First-principles data

Task: estimate the r2SCAN+rVV10 result for the reaction O-H* + Si3H8 → O-SiH2(SiH3)* + SiH4 (first ligand exchange) on amorphous SiO2 with 4.1 OH per nm² (1.45 nm² cell) (remark: one patch of a glass that a learned potential made).
Answer: Si–O interatomic distance for the new bond in the product structure 1.64 Å